Simulation summary

[BEEF-vdW] Sn4NiMn (P4/mmm) (remark: not the ground state): formation energy per atom = 0.02 eV per atom